zirconium niobium carbide ZrNb₃C₄ (I4/mmm) | r2SCAN | bulk modulus: 291 GPa
Ba(SH)I (P63mc) | r2SCAN+rVV10 | bulk modulus: 20 GPa
La₂Pd₃Al₂ intermetallic (Cmcm) | r2SCAN | bulk modulus: 89 GPa
ZrCr6Si6 (P6/mmm) | r2SCAN | bulk modulus: 214 GPa
manganese titanium sulfide Mn₂TiS₄ (Cm) | r2SCAN | bulk modulus: 59 GPa
hafnium vanadium oxide HfVO₄ (P2/c) | r2SCAN+U | bulk modulus: 245 GPa
La₂Ni₃Ga intermetallic (P6₃/mmc) | PBEsol | bulk modulus: 89 GPa
BaIrGe3 (I4mm) | r2SCAN | bulk modulus: 90 GPa
rock-salt BiLu (Fm3̄m) | r2SCAN+rVV10 | bulk modulus: 63 GPa
Al₃Sr₃Ge₂SbO₁₄ (P321) | r2SCAN | bulk modulus: 109 GPa
magnesium vanadium oxide Mg₂VO₃ (I4/mmm) | r2SCAN+U | bulk modulus: 174 GPa
PtVO3 (P-1) | r2SCAN+U | bulk modulus: 162 GPa
titanium manganese boride Ti₂MnB₂ (P4/mbm) | r2SCAN | bulk modulus: 239 GPa
sudburyite (PdSb) (P63/mmc) | PBEsol | bulk modulus: 123 GPa
Cs₂SiSe₂S (C2/m) | r2SCAN+rVV10 | bulk modulus: 17 GPa
thallium silver selenide TlAg₄Se₃ (P4/mmm) | r2SCAN+rVV10 | bulk modulus: 48 GPa